Computed values

- hexagonal CuRhGe (P-62m), substitutional tin impurity at the germanium site (Sn<sub>Ge</sub>) (next to 6 Cu and 3 Rh), 1 out of 9: AM05 (remark: doubtful: it includes the strain energy of another functional's geometry) substitution energy 0.58 eV
- Ca2IrB (R3m), Al substituting for B, 1 in 13: BEEF-vdW (remark: doubtful: it includes the strain energy of another functional's geometry) substitution energy -0.55 eV
- montroydite (HgO), substitutional arsenic impurity at the mercury site (As<sub>Hg</sub>), 1 out of 16: DFT-LDA (remark: doubtful: it includes the strain energy of another functional's geometry) substitution energy -0.72 eV
- TaNb5As2P4 (P1), Ti substituting for Ta, 1 in 4: r2SCAN+rVV10+SOC (remark: doubtful: it includes the strain energy of another functional's geometry) substitution energy -0.27 eV
- tetragonal Be<sub>2</sub>Zn<sub>3</sub>SSe<sub>4</sub> (I-4m2), substitutional arsenic impurity at the sulfur site (As<sub>S</sub>), 1 out of 5: hybrid DFT (HSE06) substitution energy 2.61 eV
- monoclinic GeSi<sub>3</sub>C<sub>3</sub>Sn (Pm), substitutional bismuth impurity at the tin site (Bi<sub>Sn</sub>), 1 out of 4: PET-OMat-S (machine-learned potential) substitution energy 1.53 eV
- rhombohedral Ca<sub>4</sub>IrO<sub>6</sub> (R-3c), substitutional manganese impurity at the iridium site (Mn<sub>Ir</sub>), 1 out of 4: DFT (r2SCAN) substitution energy -3.89 eV
- tetragonal GaAlPSb (P-4m2), substitutional silicon impurity at the phosphorus site (Si<sub>P</sub>) (next to 4 Al), 1 out of 8: DFT (r2SCAN) substitution energy 2.02 eV
- tetragonal Sc<sub>2</sub>Pt<sub>9</sub>Ni (P4/mmm), substitutional tantalum impurity at the scandium site (Ta<sub>Sc</sub>), 1 out of 4: DFT (PBEsol) (remark: doubtful) substitution energy 0.83 eV
- tetragonal CoPdZn<sub>6</sub> (P4/mmm), substitutional gold impurity at the palladium site (Au<sub>Pd</sub>), 1 out of 4: DFT (r2SCAN) substitution energy 0.94 eV
- RhZn7 (Fm-3m), Ir substituting for Rh, 1 in 4: PET-OMAD-S (machine-learned potential) substitution energy 0.47 eV
- tetragonal PdCuZnAl (P4mm), substitutional indium impurity at the zinc site (In<sub>Zn</sub>), 1 out of 8: MACE-MPA-0 (machine-learned potential) substitution energy 0.44 eV
- 2H-NbSe<sub>2</sub> (P6<sub>3</sub>/mmc), substitutional tellurium impurity at the niobium site (Te<sub>Nb</sub>), 1 out of 8: rVV10 substitution energy 3.64 eV
- Ta3Co (Pm-3n), Mn substituting for Ta, 1 in 24: DFT (PBEsol) substitution energy 0.39 eV
- wurtzite BP (P63mc), As substituting for B, 1 in 24: DFT-LDA (remark: doubtful: it includes the strain energy of another functional's geometry) substitution energy 4.48 eV
- SrLaNiO4 (Cmcm), Y substituting for La, 1 in 4: r2SCAN+rVV10 (remark: doubtful: it includes the strain energy of another functional's geometry) substitution energy -0.45 eV
- monoclinic Pd<sub>7</sub>ZnSb<sub>2</sub>As<sub>2</sub> (C2/m), substitutional gallium impurity at the zinc site (Ga<sub>Zn</sub>), 1 out of 4: PET-OMat-S (machine-learned potential) substitution energy -0.57 eV
- pseudobrookite-type MgTi<sub>2</sub>O<sub>5</sub>, substitutional iron impurity at the magnesium site (Fe<sub>Mg</sub>), 1 out of 6: hybrid DFT (HSE06) (remark: doubtful: it includes the strain energy of another functional's geometry) substitution energy 2.67 eV
- monoclinic Pb<sub>7</sub>STe<sub>6</sub> (C2/m), substitutional sodium impurity at the lead site (Na<sub>Pb</sub>) (site 4 of 4), 1 out of 21: hybrid DFT (HSE06) substitution energy -0.29 eV
- tetragonal Ru<sub>6</sub>CoAg (P4/mmm), substitutional cadmium impurity at the silver site (Cd<sub>Ag</sub>), 1 out of 4: DFT (r2SCAN) substitution energy -0.22 eV
- cubic RhPtSi (F-43m), substitutional gold impurity at the platinum site (Au<sub>Pt</sub>), 1 out of 8: DFT (r2SCAN) substitution energy 1.13 eV
- monoclinic Ca<sub>3</sub>Ag<sub>2</sub>Al<sub>9</sub> (C2/m), substitutional mercury impurity at the aluminum site (Hg<sub>Al</sub>) (8-fold site), 1 out of 18: DFT (r2SCAN) substitution energy -0.10 eV
- Cu2CdSnS4 (Pmn21), Hg substituting for Cd, 1 in 4: DFT (r2SCAN) substitution energy 1.14 eV
- monoclinic Zr<sub>3</sub>Nb<sub>2</sub>CN<sub>4</sub> (Cm), substitutional hafnium impurity at the niobium site (Hf<sub>Nb</sub>) (next to 3 C and 3 N), 1 out of 6: PET-OMAD-S (machine-learned potential) substitution energy -1.20 eV
- monoclinic MgCd<sub>2</sub>ZnO<sub>4</sub> (C2/m), substitutional mercury impurity at the cadmium site (Hg<sub>Cd</sub>), 1 out of 8: DFT (PBEsol) substitution energy 1.84 eV
- trirutile ZnTa<sub>2</sub>O<sub>6</sub>, substitutional ruthenium impurity at the zinc site (Ru<sub>Zn</sub>), 1 out of 4: DFT (PBEsol) substitution energy 2.48 eV
- D024 TiPd<sub>3</sub>, substitutional magnesium impurity at the titanium site (Mg<sub>Ti</sub>) (site 2 of 2), 1 out of 12: DFT (r2SCAN) (remark: doubtful) substitution energy -0.21 eV
- Ta<sub>3</sub>AlC<sub>2</sub> MAX phase, substitutional lithium impurity at the aluminum site (Li<sub>Al</sub>), 1 out of 8: PET-OMat-S (machine-learned potential) substitution energy 1.27 eV
- tetragonal MgIn<sub>2</sub>Po<sub>4</sub> (I-4), substitutional sodium impurity at the magnesium site (Na<sub>Mg</sub>), 1 out of 5: PET-MAD-S 1.6 (machine-learned potential) substitution energy 0.56 eV
- Ti4Pd (I4/mmm), Nb substituting for Ti (next to 1 Pd and 13 Ti), 1 in 20: PET-OMat-S (machine-learned potential) substitution energy -0.01 eV
- RuCo3Si8 (Fmmm), Ni substituting for Co (site 2 of 2), 1 in 6: hybrid DFT (HSE06) (remark: doubtful: it includes the strain energy of another functional's geometry) substitution energy -0.64 eV
- tetragonal CdHgSeTe (P-4m2), substitutional arsenic impurity at the tellurium site (As<sub>Te</sub>) (next to 4 Hg), 1 out of 8: DFT (r2SCAN) substitution energy 1.04 eV